Simulation summary

Within r2SCAN meta-GGA, MgO2Zn (space group P4/nmm) is found to have a heat of formation of -2.25 eV/atom. Within HSE06 hybrid DFT, O6TiY3 (space group R3) is found to have a heat of formation of -3.51 eV/atom.